## GaAl2N3 (No. 146)
PBE results
atomic volume: 11.0 Å3/atom

## ScGaAlN3 (No. 156), neutral interstitial nitrogen (N_i), 36-atom simulation cell, with respect to the elemental phases
r²SCAN results
remark: doubtful: it includes the strain energy of another functional's geometry
energy of formation: 2.25 eV

## Nb (Im-3m), (110) surface, 7.0 Å film
PBEsol results
N(E) within ~0.2 eV of EF: 1.399 states/eV per atom

## PtPdGeSi(1 0 0) surface (No. 31), d_slab = 3.6 Å
MACE-MPA-0 (machine-learned potential) results
surface energy: 0.87 J/m²

## ordered Ga0.4Al0.6As (No. 160)
PBE results
atomic volume: 23.6 Å3/atom

## LiAlSe2 (No. 166), neutral aluminum vacancy (V_Al), 28-atom simulation cell, with respect to the elemental phases
PBE+D2 results
remark: doubtful: it includes the strain energy of another functional's geometry
energy of formation: 4.42 eV

## NbP (No. 194), substitutional oxygen on the phosphorus site (O_P), doped with 25% oxygen
LAK results
N(E) within ~0.4 eV of EF: 0.423 states/eV per atom

## TiMoN2 (No. 164)
PBE results
lattice constant a: 2.863 Å
unit-cell edge length c: 5.567 Å
density ρ: 7.222 g/cm3
mean nearest-neighbour distance: 2.146 Å
shortest interatomic distance: 2.131 Å

## InGa2P3 (P21), neutral In vacancy, 24-atom cell, from the pure elements
vdW-DF-cx results
remark: doubtful: it includes the strain energy of another functional's geometry
energy of formation: 3.59 eV

## ordered Hf0.25Ti0.75O2 (No. 21), substitutional fluorine on the oxygen site (F_O) (site 1 of 3), substitution level 1/24
PBE results
remark: doubtful
total spin moment per cell: 0.333 μ_B
largest local magnetic moment (spin contribution): 0.051 μ_B

## CoNi3O4 (No. 10), substitutional copper on the cobalt site (Cu_Co), substitution level 1/4
PBEsol results
total spin moment per cell: 2.001 μ_B
largest local magnetic moment (spin contribution): 2.291 μ_B

## GaBP2 (R3m), neutral Ga-on-P antisite (next to 3 B and 1 Ga), under +1.6% of biaxial strain in the (0001) plane ({111} on the underlying cubic axes), 28-atom cell
PBE results
remark: doubtful: the moment doesn't fit the electron count, so bands are partly filled on this k-mesh
calculated maximum gap around the Fermi energy: 0.787 eV
calculated energy separation between the highest filled and lowest empty states: 0.000 eV